DFT results

| compound | space group | system | method | remark | adsorption energy of NH3 by RPBE [eV] |
|---|---|---|---|---|---|
| Pb5Ta3O12F | P63/m | (0001) surface | RPBE | relaxed again to a volume 10% larger than its try's | -0.35 |
| GaO9V3 | C2/c, monoclinic | (1 0 0) facet | RPBE | relaxed again to a volume 10% larger than its try's | -1.48 |
| TiPt2 | Immm | (013) surface | RPBE | - | -0.73 |